DFT results

Crystal & Symmetry & Case & Theory & Remark & Result \\
\hline
LaY2AlO6 & P3m1 & - & PBEsol & - & formation energy -3.21 eV per atom \\
Al4P3As & Amm2 & - & GFN1-xTB (tight binding) & - & shear modulus (Hill average) 36.04 GPa; Young's modulus (Hill average) 92.17 GPa; Poisson's ratio (Hill average) 0.279; Vickers hardness (empirical estimate) 5.442 GPa; longitudinal speed of sound in a polycrystal 6.633 km/s; transverse speed of sound in a polycrystal 3.674 km/s \\
wurtzite HgS & - & -1.2% [11-20] uniaxial strain & Stillinger-Weber (force field) & - & energy relative to the unstrained cell 0.775 meV/atom; uniaxial stress, positive in tension -0.821 GPa \\
ScSbSeTe2 & - & 2D sheet, strained +1% along both in-plane axes & PBEsol & - & lowest optical phonon at the zone centre (negative if imaginary) 52.59 cm⁻¹ \\
CSi9 & Cm & -1.2% uniaxial strain along [001] & r²SCAN & - & longest distance from Si to its first shell of neighbours 2.373 Å; mean transverse strain 0.217 % \\
Zn6K2O7 & P42/mnm, #136 & - & r²SCAN & doubtful: the cells may differ in a second way, such as a distortion that only some of them made, so their differences needn't come from the stated change & hole mass (harmonic mean over directions) 1.398 m_e \\
Ga2CuInO4 & P-6m2, #187 & +1.6% (10-10) biaxial strain & PBE+U & - & volume 12.6 Å³ per atom \\
CoCd3C4O12 & R-3, #148 & - & PBE+U & - & lattice constant a 4.929 Å; lattice constant c 32.56 Å \\